DFT results

* CsCl-type RuAl Σ75 (3 -4 0)/(2 -11 10) asymmetric grain boundary (θ = 52.2°) with C solute atoms, putative ground state, 1.5 solutes/nm²: DFT (r2SCAN) shortest C–Ru interatomic distance 1.94 Å, avg. Bader charge (C solutes) -1.39 e, ⟨V_Voronoi⟩ of solute C 8.5 Å³
* C-decorated (10-12)[1-210] symmetric tilt grain boundary in hcp Ru, at interstitial sites, 2.92 atoms nm⁻² of solute: DFT (r2SCAN) shortest C–Ru interatomic distance 1.99 Å, Bader charge of the C solute -0.85 e, grain boundary expansion relative to the clean boundary, measured along the boundary normal 0.14 Å